First-principles data

| crystal | symmetry | method | result |
|---|---|---|---|
| C4H4Li2O6 | P21/c | r2SCAN+rVV10 | hole mass (at 24° from [101]) 2.1 m_e; hole mass (along b) 2.6 m_e; hole mass (at 7° from [10−1]) 33 m_e |
| apatite-type NaSr3Gd(PO4)3F | - | r2SCAN | hole mass (in the ab plane) 16 m_e; hole mass (along c) 10 m_e |
| K3CaZn2F9 | P-3m1 | r2SCAN | hole mass (in the ab plane) 3.1 m_e; hole mass (along c) 3.8 m_e |
| trigonal Al2 O3 | No. 163 | r2SCAN | hole mass (in the ab plane) 3.0 m_e; hole mass (along c) 2.8 m_e |
| ZnP2N4 | R-3 | r2SCAN | hole mass (in the ab plane) 2.6 m_e; hole mass (along c) 2.0 m_e |
| monoclinic F6 Gd1 K2 Rb1 | No. 12 | r2SCAN | hole mass (at 4° from the normal to the bc plane) 21 m_e |
| LaYZr2O7 | Imma | r2SCAN | hole mass (along b) 1.3 m_e; hole mass (along a) 2.0 m_e; hole mass (along c) 2.3 m_e |
| orthorhombic As1 Br1 Hg2 | No. 51 | r2SCAN+rVV10 | hole mass (along b) 0.18 m_e; hole mass (along c) 2.8 m_e; hole mass (along a) 3.1 m_e |
| trigonal I1 Ni1 O6 Rh1 | No. 163 | r2SCAN | hole mass (in the ab plane) 3.7 m_e; hole mass (along c) 7.0 m_e |
| tetragonal Cl5 O1 Rb2 Ta1 | No. 107 | r2SCAN+rVV10 | hole mass (in the ab plane) 3.8 m_e; hole mass (along c) 1.4 m_e |
| monoclinic Ag6 Cu1 F8 | No. 12 | r2SCAN | hole mass (at 15° from c) 8.4 m_e; hole mass (along b) 16 m_e; hole mass (at 15° from the normal to the bc plane) 45 m_e |
| RbMgPuSe3 | Cmcm | r2SCAN+rVV10 | hole mass (along a) 25 m_e |
| monoclinic K1 Na7 O7 Pb2 | No. 14 | r2SCAN | hole mass (at 2° from c) 21 m_e; hole mass (along b) 30 m_e |
| orthorhombic F4 Fe1 K1 | No. 62 | r2SCAN+U | hole mass (along c) 3.4 m_e; hole mass (along a) 6.3 m_e; hole mass (along b) 9.6 m_e |
| LaYO2I2 | P4mm | r2SCAN+rVV10 | hole mass (in the ab plane) 0.64 m_e; hole mass (along c) 3.6 m_e |
| orthorhombic Ba2 Hg1 S5 | No. 62 | r2SCAN+rVV10 | hole mass (along b) 2.6 m_e; hole mass (along a) 4.5 m_e; hole mass (along c) 5.1 m_e |
| NdOsH5 | Cmcm | r2SCAN | hole mass (along c) 0.59 m_e; hole mass (along a) 3.1 m_e; hole mass (along b) 11 m_e |
| BaLa2CoO5 | Immm | r2SCAN+U | hole mass (along a) 2.8 m_e; hole mass (along c) 7.2 m_e; hole mass (along b) 14 m_e |
| monoclinic Ag2 Cd1 Cl6 Na2 | No. 12 | r2SCAN | hole mass (at 6° from the normal to the ab plane) 2.0 m_e; hole mass (along b) 3.2 m_e; hole mass (at 6° from a) 6.2 m_e |
| NdTa7O19 | P-6c2 | r2SCAN | hole mass (in the ab plane) 13 m_e; hole mass (along c) 7.4 m_e |
| monoclinic Ge1 O5 Pb1 Sr1 | No. 15 | r2SCAN | hole mass (at 14° from [10−1]) 1.0 m_e; hole mass (at 11° from [101]) 2.8 m_e; hole mass (along b) 23 m_e |
| monoclinic Br8 Hg1 Pb4 | No. 12 | r2SCAN+rVV10 | hole mass (along b) 1.6 m_e; hole mass (normal to the ab plane) 17 m_e |
| monoclinic Bi1 Cl4 Tl1 | No. 15 | r2SCAN+rVV10 | hole mass (at 3° from the normal to the ab plane) 1.1 m_e; hole mass (along b) 1.6 m_e; hole mass (at 3° from a) 5.7 m_e |
| triclinic Co1 Ir1 La1 O6 Ra1 | No. 1 | r2SCAN+U | hole mass (at 5° from [11−1]) 3.3 m_e; hole mass (at 5° from [111]) 7.6 m_e; hole mass (at 18° from [1−10]) 27 m_e |